DFT results

haradaite (SrVSi2O7), N_O defect (site 4 of 4), 1 in 28 / vdW-DF2 (remark: doubtful: it includes the strain energy of another functional's geometry) / substitutional energy 3.80 eV
monoclinic rubidium potassium copper arsenide RbK3Cu2As2 (Pm, #6), Ag_Cu defect, 1 in 8 / PET-OMat-S (machine-learned potential) / substitutional energy -0.17 eV
hexagonal Ni-Cu-In compound Ni6CuIn5 (P-6m2, #187), Zn_In defect (site 2 of 4), 1 in 15 / r2SCAN meta-GGA / substitutional energy 0.13 eV
tetragonal Zr-Ti-Rh compound Zr3TiRh4 (P4/mmm, #123), Na_Zr defect (12-fold site), 1 in 12 / r2SCAN meta-GGA / substitutional energy 1.28 eV
monoclinic barium bismuth niobium oxide Ba2BiNbO6 (C2/c, #15), Mg_Bi defect, 1 in 4 / r2SCAN meta-GGA / substitutional energy -2.98 eV
orthorhombic AgCu2PS4 (Pmn2_1, #31), Mn_P defect, 1 in 4 / TM (remark: doubtful: it includes the strain energy of another functional's geometry) / substitutional energy -0.12 eV
SnSeTe, Fe substituting for Sn in a sheet, 1 in 8 / DFT-LDA (remark: doubtful: it includes the strain energy of another functional's geometry) / substitutional energy -0.29 eV
C14 YbOs2, Y_Yb defect, 1 in 12 / PET-OMat-S (machine-learned potential) / substitutional energy 0.14 eV